We ran BLYP on a thin (110)-oriented layer of NbPdZn₂ (film thickness ~8 Å, plane indexed on the ordered lattice) and found that its work function Φ is 3.61 eV.
We ran WC on Sc₃Hf in #59 and found that its electronic DOS in a window of about ±0.4 eV centered on the Fermi energy is 1.530 states/eV per atom.
When a substitutional Rb impurity at the Cs site in Cs₂WClBr₅ in #107 (1 of 8 replaced) is calculated with HSE06 (remark: doubtful: it relaxed to a cell whose proportions differ from the given one's by over 8%), the electronic DOS in a window of about ±0.4 eV centered on the Fermi energy is 0.175 states/eV per atom.
When a neutral Al monovacancy in Al₂O₃ in #8 (oxygen-rich, 30 atoms/cell) is calculated with MACE-MPA-0 (machine-learned potential), the defect formation energy is 4.57 eV.
We ran r2SCAN on a neutral In-on-As antisite defect (site 2 of 3) in InAl₄As₃Sb₂ in #8 (simulation box of 30 atoms) and found that its mean outward relaxation of the nearest neighbours around the defect is 0.147 Å and its largest displacement of a host atom is 0.229 Å.
When a substitutional Cr impurity at the vanadium site in V₂Ir₉Zn in #123 (1 of 8 replaced) is calculated with PBEsol, the substitution energy E_sub is 1.13 eV.
We ran PBEsol on a neutral Ni monovacancy in PtNi₄ in #87 (nickel-rich, 30 atoms/cell) and found that its defect formation energy is 1.49 eV.
When a thin (100)-oriented layer of YScGa (approximately 8 Å thick, indexed in the ordered unit cell, with Cd on the outermost Ga sites) is calculated with r2SCAN, the electronic DOS in a window of about ±0.2 eV centered on the Fermi energy is 1.312 states/eV per atom.
When the (111) surface of Ir₃Rh in #221 (17.6 Å slab) is calculated with HSE03, the work function Φ is 5.39 eV.
When the (100) surface of Mg7InSn2 in I4/mmm (4.8 Å film) is calculated with r2SCAN+D3(BJ), the electronic DOS in a window of about ±0.2 eV centered on the Fermi energy is 0.449 states/eV per atom.
We ran MS-B86bl on a substitutional Nb impurity at the Si site in B2 RuSi (1 of 16 replaced) and found that its electronic DOS in a window of about ±0.4 eV centered on the Fermi energy is 0.185 states/eV per atom.
When the (010) surface of MoInO₄ in #65 (13.6 Å slab) is calculated with vdW-DF-C09 (remark: doubtful: it includes the strain energy of another functional's geometry), the specific surface energy is 0.84 J/m^2.
We ran r2SCAN+D3(BJ) on Hf4Se5S3 in Pm and found that its bulk modulus B0 is 35 GPa.
When a substitutional Cd impurity at the In site (site 1 of 2) in InGaN₂ in #9 (1 of 12 replaced) is calculated with r2SCAN (remark: doubtful: the moment doesn't fit the electron count, so bands are partly filled on this k-mesh), the total spin magnetic moment of the cell is 0.529 μ_B and the highest spin moment of any atom is 0.125 μ_B.
We ran HSE06+D3(BJ) on a neutral S monovacancy (site 5 of 9) in TiSn₄S₉Se in #1 (simulation box of 30 atoms) and found that its calculated energy separation between the highest filled and lowest empty states is 0.148 eV.
We ran PET-OMat-S (machine-learned potential) on Hf2AgZn2 in P4/mbm and found that its volume per atom is 18.2 Å³/atom.